Simulation summary

formula  symmetry  system  method  remark  result
amorphous HfO2 with 6.7 OH per nm²  -  O atom (bonded to C and Hf; accepting an H bond from O) of intact adsorbed Hf(OMe)4, coverage 0.84 per nm²  r2SCAN+rVV10  one small patch, and a learned potential made the glass  bond distance R(O–C) 1.40 Å; bond distance R(O–Hf) 2.00 Å; d(H···A) of the H-bond accepted from O 1.74 Å; vertical offset Δz from the highest non-H atom of the pre-adsorption surface 0.2 Å
HfO2/GaAs(110)  -  Hf atom (bonded to 5 O at 1.97 to 2.24 Å and 1 As at 2.91 Å; 1.9 Å into the amorphous HfO2 from the interface) in a stack  HSE06 ΔSCF  atoms' shifts narrowly missed their lab check; one small model of the interface; the frozen core made Hf's shifts 21% too large in test molecules  Hf 4f BE shift (reference: mean peak position inside the amorphous HfO2 film) -0.13 eV
amorphous oxide with a metal composition of In:Ga:Zn = 1:3:2  -  O atom (bonded to 1 In and 2 Ga; 3.41 Å from the defect) at an O vacancy (charge 0; the missing O was bonded to 2 In, 1 Ga and 1 Zn; nearest metals In at 1.4 Å, Ga at 1.6 Å, In at 2.5 Å, Zn at 2.6 Å and Ga at 3.7 Å)  r²SCAN  such values missed their lab check; a learned potential made the glass  C_Q(¹⁷O) 5.10 MHz; EFG tensor asymmetry 0.69
InMe2(OiPr) adsorbed on bare Cu(111)  -  molecular adsorbate, areal density 0.67 nm⁻²  rev-vdW-DF2  at best metastable, as a reacted form is lower in r2SCAN+rVV10  shortest In(adsorbate)-Cu(surface) bond length 2.69 Å
Y_Hf–V_O pair at the 180° (110) DW in polar o-phase HfO2 (Pca2_1)  -  with the tetragonal pattern reversed and the polar layers in register, charge +1, defect at (0, 0, 0) and (0.25, -0.25, 0.25) of the non-polar parent's cell, 3-fold O site, one defect per 73 Å² of wall, wall moving with oxygen crossing the cation plane  r2SCAN on r2SCAN+rVV10 geometries  not checked against measurements; depends on the cell's width  energy barrier for moving the defect-free domain wall over the same wall area 0.283 eV
amorphous Si3N4 with 4.3 NH2 and 4.3 NH per nm²  -  MoO2Cl2 adsorbed on a full inhibitor layer of phenol (bound by phenol → C6H5O* + H*; 1.7 per nm²), less one molecule per cell,, 1.16 nm² cell, gas at 10 Pa  transition-state theory on HSE06-D3(BJ)//r2SCAN+rVV10  not checked against measurements; one patch of a glass that a learned potential made; the slab has a lower form; with estimated vibrations  log10 of the equilibrium fractional coverage by the intact molecule at 400 °C, ignoring reactions -2.1
the gas-phase reaction Mg(NEtMe)2 → MgH(NEtMe) + MeN=CHMe  -  -  CCSD(T)//PBE0-D3(BJ)  not checked against measurements; the saddle lies below the separated products  ΔH‡ (298 K), one step 121.1 kJ mol⁻¹
amorphous oxide of In and Zn in the atomic ratio 1:5  -  O atom (bonded to 4 Zn at 1.94 to 2.14 Å), no defects, quench #1  LAK on r2SCAN geometries  such values missed their lab check; a learned potential made the glass  C_Q(¹⁷O) -1.91 MHz
orthorhombic NbRhSi  Pnma  after r2SCAN structural relaxation, unit cell with b < a < c  PBEsol + Boltzmann transport with a constant mean free path  the same calculation in r2SCAN missed its lab check; the mean Hall coefficient's sign depends on the scattering that is assumed  low-field ordinary Hall constant at 295 K for a field applied along the a direction (positive if hole-like) 6.31 ×10⁻¹⁰ m³/C; ordinary Hall coefficient R0 at 295 K in a weak field parallel to b (negative for electron-like carriers) 10.6 ×10⁻¹⁰ m³/C; ordinary Hall coefficient R0 in the low-field limit (T = 295 K, H ∥ c, negative for electrons) -4.68 ×10⁻¹⁰ m³/C; directionally averaged low-field Hall coefficient R0 at T = 295 K 4.06 ×10⁻¹⁰ m³/C
the reaction CHCCHCHCCHC* → CCHCHCCHC* + CH* on Ru(10-11)  -  -  harmonic transition-state theory on optB88-vdW//rev-vdW-DF2  the same calculation in rev-vdW-DF2 missed its lab check on barriers; no saddle, as the path falls straight to the products  decadic logarithm of the forward rate coefficient in s⁻¹ at 200 °C 10.1; decadic logarithm of the forward rate coefficient in s⁻¹ at 300 °C 10.6; decadic logarithm of the forward rate coefficient in s⁻¹ at 400 °C 10.9; log10 of the reverse reaction rate per site in s⁻¹ at unit coverages and 300 °C -0.4
reaction 16/3 Al3Sc(s) + Sc(Me-amd)3(g) → 4 Al4C3(s) + 1/3 ScH2(s) + 6 ScN(s) + 79/6 H2(g)  -  Me-amd: N,N'-dimethylacetamidinate  optB88-vdW//rev-vdW-DF2  this method missed its lab check, putting depositions too far uphill  electronic energy change of the reaction, ΔE -16.68 eV; ΔG_rxn (200 °C, each gas at 1 bar) -25.33 eV; ΔG_rxn (300 °C, each gas at 1 bar) -26.45 eV; ΔG_rxn (400 °C, each gas at 1 bar) -27.61 eV
bare (110) face of molybdenum  -  reaction [C5H14NSi]* + Mo(MeCp)(CO)2(NO) → MeCp* + [C5H14NSi]Mo(CO)2(NO)* (Mo(MeCp)(CO)2(NO) = dicarbonyl(methylcyclopentadienyl)(nitrosyl)molybdenum) at a full inhibitor layer of (dimethylamino)trimethylsilane (bound by SiMe3(NMe2) → SiC5H14N* + ½ H2; 2.0 per nm²), cell footprint 1.54 nm², gas pressure set to 10 Pa  transition-state theory on optB88-vdW//r2SCAN+rVV10  not checked against measurements; from a constrained structure, not a true saddle; with estimated vibrations  base-10 logarithm of the unimolecular rate constant from the adsorbed state in s⁻¹ at 250 °C -11.4
HCHO adsorbed on Ir(211)  -  -  rev-vdW-DF2  this method missed its lab check on binding energies  adsorption free energy in the harmonic approximation at 200 °C and 10 Pa -0.53 eV; adsorption free energy in the harmonic approximation at 300 °C and 10 Pa -0.27 eV; adsorption free energy in the harmonic approximation at 400 °C and 10 Pa -0.02 eV
amorphous InGaZnO4 with a low mass density of 4.75 g cm⁻³  -  O atom (bonded to 1 In, 1 Ga and 2 Zn at 1.89 to 2.41 Å), no defects, quench #6  HSE06 on r2SCAN geometries  such values missed their lab check; a learned potential made the glass  C_Q(¹⁷O) -2.91 MHz
the reaction OH* → H* + O* on Ni/Si-terminated NiSi(111)  -  -  optB88-vdW//rev-vdW-DF2  not checked against measurements  energy change of the surface reaction, each species adsorbed on its own -0.56 eV
gas-phase dissociative ionization e⁻ + Hf(NMe2)2(OMe) → Hf(NMe2)2⁺ + OCH3 + 2 e⁻  -  -  B2GP-PLYP-D3(BJ)//ωB97X-D3(BJ)  not checked against measurements  thermodynamic threshold energy at 0 K 10.72 eV